First-principles data

When a thin film exposing the (11-20) face of MgZnIn (film thickness ~9 Å) is calculated with DFT-PBEsol, the a is 3.301 Å, the lattice parameter b is 7.974 Å, the mean NN distance is 2.838 Å and the distance between the outermost atomic planes is 7.807 Å. When a (110) film of HfPd2In (about 10 Å thick) is calculated with DFT-PBEsol, the a is 4.736 Å, the lattice parameter b is 6.326 Å, the mean NN distance is 2.720 Å and the distance between the outermost atomic planes is 7.395 Å. We ran DFT-r2SCAN on V3RuRh4 [Amm2] and found that its a is 4.288 Å, its lattice parameter b is 5.373 Å and its c lattice constant is 9.322 Å. We ran DFT-r2SCAN on In5AlN5As [#156] and found that its a is 3.562 Å and its c lattice constant is 17.88 Å.